DFT results

Compound, System, Theory, Remark, Result
the reaction BO* → B* + O* on Mo(110), -, harmonic transition-state theory on rev-vdW-DF2, this method missed its lab check on barriers, "log10 of the forward rate constant in s⁻¹ (200 °C) 2.0; log10 of the forward rate constant in s⁻¹ (300 °C) 3.9; log10 of the forward rate constant in s⁻¹ (400 °C) 5.3; log10 of the backward rate constant in s⁻¹ (300 °C, per site at unit coverages) 2.0"
bond-breaking step that turns adsorbed AlCl4 into adsorbed AlCl3 plus chlorine adatom on Al/Rh-terminated RhAl(110), -, harmonic transition-state theory on RPBE//rev-vdW-DF2, -, "log10 of the forward rate constant in s⁻¹ (200 °C) 6.2; log10 of the forward rate constant in s⁻¹ (300 °C) 7.3; log10 of the forward rate constant in s⁻¹ (400 °C) 8.0; log10 of the backward rate constant in s⁻¹ (300 °C, per site at unit coverages) 4.4"
elementary step *Zn(C2H5) + *RhCl3 → *Zn(C2H5)Cl + *RhCl2 on the Rh(111) surface, -, harmonic transition-state theory on RPBE//rev-vdW-DF2, "only an estimate, as no saddle converged; a reactant or product has no intact minimum", "log10 of the forward rate constant in s⁻¹ (200 °C, per site at unit coverages) 11.0; log10 of the forward rate constant in s⁻¹ (300 °C, per site at unit coverages) 11.3; log10 of the forward rate constant in s⁻¹ (400 °C, per site at unit coverages) 11.4"
reaction Al(C2H5)2(acac)* → Al(C2H5)(acac)* + C2H5* on Al-terminated θ-CuAl2(001), acac: acetylacetonate, harmonic transition-state theory on r2SCAN+rVV10//rev-vdW-DF2, the same calculation in rev-vdW-DF2 missed its lab check on barriers, "log10 of the forward rate constant in s⁻¹ (200 °C) 8.0; log10 of the forward rate constant in s⁻¹ (300 °C) 8.9; log10 of the forward rate constant in s⁻¹ (400 °C) 9.5; log10 of the backward rate constant in s⁻¹ (300 °C, per site at unit coverages) 5.8; log10 of the reaction probability per collision from the gas (300 °C) 0.0"
the reaction cyclo[CH2CH2CH2CH2CH2]* → cyclo[CH2CH2CH2CH2CH]* + H* on Si-terminated IrSi(011) (axes b < a < c), -, harmonic transition-state theory on r2SCAN+rVV10//rev-vdW-DF2, the same calculation in rev-vdW-DF2 missed its lab check on barriers, "log10 of the forward rate constant in s⁻¹ (200 °C) 4.5; log10 of the forward rate constant in s⁻¹ (300 °C) 5.8; log10 of the forward rate constant in s⁻¹ (400 °C) 6.7; log10 of the backward rate constant in s⁻¹ (300 °C, per site at unit coverages) -0.1; log10 of the reaction probability per collision from the gas (300 °C) -5.5"
"decomposition SiF3N(CH3)2* → SiF2N(CH3)2* + F* over Ni-terminated δ-Ni2Si(100), indexed with b < a < c", -, harmonic transition-state theory on optB88-vdW//rev-vdW-DF2, the same calculation in rev-vdW-DF2 missed its lab check on barriers, "log10 of the forward rate constant in s⁻¹ (200 °C) 1.3; log10 of the forward rate constant in s⁻¹ (300 °C) 3.1; log10 of the forward rate constant in s⁻¹ (400 °C) 4.5; log10 of the backward rate constant in s⁻¹ (300 °C, per site at unit coverages) 2.0; log10 of the reaction probability per collision from the gas (300 °C) -5.2"
the reaction COH* → CO* + H* on Si-terminated tetragonal WSi2(112), -, harmonic transition-state theory on optB88-vdW//rev-vdW-DF2, the same calculation in rev-vdW-DF2 missed its lab check on barriers, log10 of the forward rate constant in s⁻¹ (200 °C) 6.8; log10 of the forward rate constant in s⁻¹ (300 °C) 7.9; log10 of the forward rate constant in s⁻¹ (400 °C) 8.6
the reaction CH3NH* → CH3N* + H* on Ni/Si-terminated NiSi(111), -, harmonic transition-state theory on r2SCAN+rVV10//rev-vdW-DF2, the same calculation in rev-vdW-DF2 missed its lab check on barriers, "log10 of the forward rate constant in s⁻¹ (200 °C) 5.1; log10 of the forward rate constant in s⁻¹ (300 °C) 6.3; log10 of the forward rate constant in s⁻¹ (400 °C) 7.1; log10 of the backward rate constant in s⁻¹ (300 °C, per site at unit coverages) 3.2"
"loss of one Cl atom from adsorbed AlCl2F to the surface, forming AlClF* and Cl*, on Al-terminated Al3Ta(110)", -, harmonic transition-state theory on rev-vdW-DF2, this method missed its lab check on barriers, "log10 of the forward rate constant in s⁻¹ (200 °C) 6.2; log10 of the forward rate constant in s⁻¹ (300 °C) 7.4; log10 of the forward rate constant in s⁻¹ (400 °C) 8.2; log10 of the backward rate constant in s⁻¹ (300 °C, per site at unit coverages) 11.9; log10 of the reaction probability per collision from the gas (300 °C) 0.0"
the reaction CH3CH(CH2)NC(CH3)NCH(CH3)CH3* → CH3CH(CH3)NC(CH3)N* + CH3CHCH2* on Al/Ni-terminated NiAl(110), -, harmonic transition-state theory on rev-vdW-DF2, this method missed its lab check on barriers, "log10 of the forward rate constant in s⁻¹ (200 °C) 5.7; log10 of the forward rate constant in s⁻¹ (300 °C) 7.1; log10 of the forward rate constant in s⁻¹ (400 °C) 8.1; log10 of the backward rate constant in s⁻¹ (300 °C, per site at unit coverages) 2.9"
reaction Ru(EtCp)2* + O* → Ru(cyclo[C(CH2CH3)CCHCHCH])(EtCp)* + OH* on Ru(10-15), -, harmonic transition-state theory on r2SCAN+rVV10//rev-vdW-DF2, the same calculation in rev-vdW-DF2 missed its lab check on barriers, "log10 of the forward rate constant in s⁻¹ (200 °C, per site at unit coverages) -2.8; log10 of the forward rate constant in s⁻¹ (300 °C, per site at unit coverages) -0.2; log10 of the forward rate constant in s⁻¹ (400 °C, per site at unit coverages) 1.6; log10 of the backward rate constant in s⁻¹ (300 °C, per site at unit coverages) -16.4"
"surface reaction CH3F_ads → CH3_ads + F_ads on IrAl(110), Al/Ir termination", -, harmonic transition-state theory on optB88-vdW//rev-vdW-DF2, the same calculation in rev-vdW-DF2 missed its lab check on barriers, "log10 of the forward rate constant in s⁻¹ (200 °C) 5.0; log10 of the forward rate constant in s⁻¹ (300 °C) 6.4; log10 of the forward rate constant in s⁻¹ (400 °C) 7.5; log10 of the backward rate constant in s⁻¹ (300 °C, per site at unit coverages) -3.8; log10 of the reaction probability per collision from the gas (300 °C) -5.7"
MoO2(NH)Br2* → MoO2Br2* + NH* on the Mo/N-terminated β-Mo2N(001) surface, -, harmonic transition-state theory on RPBE//rev-vdW-DF2, -, "log10 of the forward rate constant in s⁻¹ (200 °C) 0.2; log10 of the forward rate constant in s⁻¹ (300 °C) 2.5; log10 of the forward rate constant in s⁻¹ (400 °C) 4.1; log10 of the backward rate constant in s⁻¹ (300 °C, per site at unit coverages) -6.1"
the reaction SiI2* → SiI* + I* on Si-terminated MnP-type RhSi(011) (axes b < a < c), -, harmonic transition-state theory on rev-vdW-DF2, this method missed its lab check on barriers, "log10 of the forward rate constant in s⁻¹ (200 °C) 8.8; log10 of the forward rate constant in s⁻¹ (300 °C) 9.4; log10 of the forward rate constant in s⁻¹ (400 °C) 9.9; log10 of the backward rate constant in s⁻¹ (300 °C, per site at unit coverages) 9.7; log10 of the reaction probability per collision from the gas (300 °C) 0.0"
dissociation of adsorbed CO2 into adsorbed CO and O on Ni(111), -, harmonic transition-state theory on rev-vdW-DF2, this method missed its lab check on barriers, "log10 of the forward rate constant in s⁻¹ (200 °C) 6.4; log10 of the forward rate constant in s⁻¹ (300 °C) 7.2; log10 of the forward rate constant in s⁻¹ (400 °C) 7.7; log10 of the backward rate constant in s⁻¹ (300 °C, per site at unit coverages) -0.8; log10 of the reaction probability per collision from the gas (300 °C) -5.4"
CH3CHO* dissociation to CH3CO* + H* over the Ru/Si-terminated CsCl-type RuSi(110) slab, -, harmonic transition-state theory on RPBE//rev-vdW-DF2, -, "log10 of the forward rate constant in s⁻¹ (200 °C) 10.2; log10 of the forward rate constant in s⁻¹ (300 °C) 10.8; log10 of the forward rate constant in s⁻¹ (400 °C) 11.2; log10 of the backward rate constant in s⁻¹ (300 °C, per site at unit coverages) 7.7; log10 of the reaction probability per collision from the gas (300 °C) -8.3"
"loss of one H atom from adsorbed CH2CNH to the surface, forming CH2CN* and H*, on Si-terminated CoSi2(111)", -, harmonic transition-state theory on RPBE//rev-vdW-DF2, -, "log10 of the forward rate constant in s⁻¹ (200 °C) -1.5; log10 of the forward rate constant in s⁻¹ (300 °C) 1.0; log10 of the forward rate constant in s⁻¹ (400 °C) 2.8; log10 of the backward rate constant in s⁻¹ (300 °C, per site at unit coverages) 4.6; log10 of the reaction probability per collision from the gas (300 °C) -6.4"
the reaction CH2OH* → CHOH* + H* on N-terminated ε-TaN(10-11), -, harmonic transition-state theory on r2SCAN+rVV10//rev-vdW-DF2, the same calculation in rev-vdW-DF2 missed its lab check on barriers, "log10 of the forward rate constant in s⁻¹ (200 °C) 4.6; log10 of the forward rate constant in s⁻¹ (300 °C) 6.0; log10 of the forward rate constant in s⁻¹ (400 °C) 7.1; log10 of the backward rate constant in s⁻¹ (300 °C, per site at unit coverages) 0.3"
reaction SiCH3* → CH3* + Si* on Si-terminated tetragonal MoSi2(112), -, harmonic transition-state theory on r2SCAN+rVV10//rev-vdW-DF2, the same calculation in rev-vdW-DF2 missed its lab check on barriers; the surface itself rearranges, log10 of the forward rate constant in s⁻¹ (200 °C) 1.1; log10 of the forward rate constant in s⁻¹ (300 °C) 3.1; log10 of the forward rate constant in s⁻¹ (400 °C) 4.6
"loss of one H atom from adsorbed CH3CH2C to the surface, forming CH3CHC* and H*, on Al-terminated Al3Ti(110)", -, harmonic transition-state theory on r2SCAN+rVV10//rev-vdW-DF2, the same calculation in rev-vdW-DF2 missed its lab check on barriers, "log10 of the forward rate constant in s⁻¹ (200 °C) 7.9; log10 of the forward rate constant in s⁻¹ (300 °C) 8.7; log10 of the forward rate constant in s⁻¹ (400 °C) 9.3; log10 of the backward rate constant in s⁻¹ (300 °C, per site at unit coverages) 10.3"
elementary step CH2NH* + * → CH2* + NH* on Cu(111), -, harmonic transition-state theory on optB88-vdW//rev-vdW-DF2, the same calculation in rev-vdW-DF2 missed its lab check on barriers, "log10 of the forward rate constant in s⁻¹ (200 °C) -4.6; log10 of the forward rate constant in s⁻¹ (300 °C) -1.8; log10 of the forward rate constant in s⁻¹ (400 °C) 0.2; log10 of the backward rate constant in s⁻¹ (300 °C, per site at unit coverages) 6.2; log10 of the reaction probability per collision from the gas (300 °C) -11.6"
dissociation of adsorbed CH3C into adsorbed CH2C and H on Ir(211), -, harmonic transition-state theory on optB88-vdW//rev-vdW-DF2, the same calculation in rev-vdW-DF2 missed its lab check on barriers, "log10 of the forward rate constant in s⁻¹ (200 °C) 6.4; log10 of the forward rate constant in s⁻¹ (300 °C) 7.5; log10 of the forward rate constant in s⁻¹ (400 °C) 8.2; log10 of the backward rate constant in s⁻¹ (300 °C, per site at unit coverages) 6.2"
the reaction SiCl* → Cl* + Si* on Si-terminated C54-TiSi2(111), -, harmonic transition-state theory on r2SCAN+rVV10//rev-vdW-DF2, the same calculation in rev-vdW-DF2 missed its lab check on barriers, log10 of the forward rate constant in s⁻¹ (200 °C) 7.1; log10 of the forward rate constant in s⁻¹ (300 °C) 8.1; log10 of the forward rate constant in s⁻¹ (400 °C) 8.8
"detachment of CH3C(O)CHC(CH2)O from the Pt adatom of Pt(CH3C(O)CHC(CH2)O)* on Pt(111), with CH3C(O)CHC(CH2)O remaining on the surface", -, harmonic transition-state theory on RPBE//rev-vdW-DF2, -, "log10 of the forward rate constant in s⁻¹ (200 °C) 3.7; log10 of the forward rate constant in s⁻¹ (300 °C) 5.4; log10 of the forward rate constant in s⁻¹ (400 °C) 6.6; log10 of the backward rate constant in s⁻¹ (300 °C, per site at unit coverages) 9.5"